Calculated properties

Hf$_4$AuZn$_3$ (Pmm2), Zr dopant on a Hf site (ZrHf) (next to 2 Au, 6 Hf and 5 Zn), substitution level 1/16 / MACE-MPA-0 (machine-learned potential) / ΔE$_{sub}$ -0.11 eV
Sn$_3$Ge$_3$Si$_4$ (Cm), P dopant on a Ge site (PGe) (next to 1 Ge, 1 Si and 2 Sn), substitution level 1/9 / LDA (remark: doubtful: it includes the strain energy of another functional's geometry) / ΔE$_{sub}$ 0.36 eV
TlSn2Br5 (Fmmm), Ge substituting for Sn, 1 in 8 / r2SCAN+rVV10 / ΔE$_{sub}$ 0.83 eV
FeSi (Pm-3m), In substituting for Fe, 1 in 16 / MACE-MPA-0 (machine-learned potential) / ΔE$_{sub}$ 5.85 eV
TaPt$_2$Ni (Pmmn), Nb dopant on a Ta site (NbTa), substitution level 1/8 / BEEF-vdW (remark: doubtful: it includes the strain energy of another functional's geometry) / ΔE$_{sub}$ 0.15 eV
Cd$_2$Zn$_3$O$_5$ (R$\bar{3}$m), Hg dopant on a Cd site (HgCd), substitution level 1/8 / r2SCAN / ΔE$_{sub}$ 2.18 eV
MgPd$_2$Cu (C2/m), Li dopant on a Cu site (LiCu), substitution level 1/8 / HSE06 / ΔE$_{sub}$ -0.48 eV
SrTi4O8 (R-3m), Zr substituting for Ti (site 1 of 2), 1 in 8 / r2SCAN / ΔE$_{sub}$ -0.23 eV
beta-gallium(III) nitride, Ir dopant on a Ga site (IrGa), substitution level 1/16 / r2SCAN / ΔE$_{sub}$ 5.82 eV
Pd$_2$NiAg$_3$Sn$_2$ (Pm), Au dopant on a Pd site (AuPd) (site 2 of 2), substitution level 1/8 / r2SCAN+SOC (remark: doubtful: it includes the strain energy of another functional's geometry) / ΔE$_{sub}$ 0.52 eV
Y$_2$PdCuAl$_4$ (Amm2), Zn dopant on an Al site (ZnAl) (12-fold site), substitution level 1/16 / r2SCAN+SOC (remark: doubtful: it includes the strain energy of another functional's geometry) / ΔE$_{sub}$ 0.37 eV
Ba$_2$MgAu$_6$Si (R$\bar{3}$m), In dopant on an Au site (InAu), substitution level 1/18 / r2SCAN+SOC (remark: doubtful: it includes the strain energy of another functional's geometry) / ΔE$_{sub}$ 0.57 eV
Pt$_2$CuAl (P4/mmm), Au dopant on a Cu site (AuCu), substitution level 1/8 / r2SCAN / ΔE$_{sub}$ 0.86 eV
Hf$_3$CN$_2$ (P4/mmm), Sn dopant on a Hf site (SnHf) (next to 2 C and 4 N), substitution level 1/24 / PBEsol / ΔE$_{sub}$ 6.10 eV
ZrInSeS (R3m), Hf substituting for Zr, 1 in 7 / PBEsol / ΔE$_{sub}$ 0.15 eV
Heusler TiCu$_2$Al, Hg dopant on an Al site (HgAl), substitution level 1/8 / PBEsol / ΔE$_{sub}$ 0.82 eV
Sc$_2$CS (P6$_3$/mmc), As dopant on a S site (AsS), substitution level 1/8 / SevenNet-0 (machine-learned potential) / ΔE$_{sub}$ 1.95 eV
rhombohedral bismuth(III) telluride, Ru dopant on a Bi site (RuBi), substitution level 1/14 / r2SCAN+rVV10 (remark: doubtful) / ΔE$_{sub}$ 1.31 eV
Rb$_2$Cd$_5$As$_4$ (Cmcm), In dopant on a Cd site (InCd) (site 3 of 3), substitution level 1/20 / vdW-DF2 / ΔE$_{sub}$ 0.08 eV
Ba$_3$Si$_6$N$_2$O$_{12}$ (P$\bar{3}$), C dopant on a N site (CN), substitution level 1/4 / WC (remark: doubtful: it includes the strain energy of another functional's geometry) / ΔE$_{sub}$ 4.55 eV
wurtzite-derived Zn$_2$PN$_3$, Pt dopant on a Zn site (PtZn), substitution level 1/12 / HSE06 / ΔE$_{sub}$ 4.07 eV
Zr$_2$N (I4$_1$/amd), O dopant on a N site (ON), substitution level 1/10 / HSE06 (remark: doubtful: it includes the strain energy of another functional's geometry) / ΔE$_{sub}$ -1.43 eV
KNbO3 (Amm2), Mo substituting for Nb, 1 in 6 / mBEEF (remark: doubtful: it includes the strain energy of another functional's geometry) / ΔE$_{sub}$ 3.58 eV
LiNbO3-type zinc metatitanate, Ca dopant on a Zn site (CaZn), substitution level 1/8 / optB86b-vdW (remark: doubtful: it includes the strain energy of another functional's geometry) / ΔE$_{sub}$ -3.60 eV
MgSc$_6$SnN$_8$ (P$\bar{4}$2m), Bi dopant on a Sn site (BiSn), substitution level 1/4 / r2SCAN / ΔE$_{sub}$ 2.45 eV
MgZr$_6$Sn (P$\bar{6}$m2), Hf dopant on a Zr site (HfZr) (site 1 of 2), substitution level 1/18 / r2SCAN / ΔE$_{sub}$ 0.17 eV
CoNi$_2$Al$_4$ (R$\bar{3}$m), Fe dopant on a Ni site (FeNi), substitution level 1/8 / PBEsol / ΔE$_{sub}$ 1.01 eV
Ti$_2$VFe (P4/mmm), Ta dopant on a vanadium site (Ta$_{\mathrm{V}}$), substitution level 1/8 / PBEsol / ΔE$_{sub}$ 0.04 eV
NiWO4 (P2/c), Cl substituting for O (next to 1 Ni and 2 W), 1 in 16 / r2SCAN (remark: not the ground state) / ΔE$_{sub}$ 3.31 eV
Cu$_2$CdSiS$_2$Te$_2$ (Fmm2), Sb dopant on a Te site (SbTe), substitution level 1/8 / r2SCAN+SOC (remark: doubtful: it includes the strain energy of another functional's geometry) / ΔE$_{sub}$ 0.99 eV
Pt2Si (P31m), Au substituting for Pt (11-fold site), 1 in 18 / mBEEF (remark: doubtful: it includes the strain energy of another functional's geometry) / ΔE$_{sub}$ 0.61 eV
B$_6$PAs$_3$Sb$_2$ (P3m1), Se dopant on an As site (SeAs) (site 1 of 3), substitution level 1/12 / PET-OMat-S (machine-learned potential) / ΔE$_{sub}$ 1.26 eV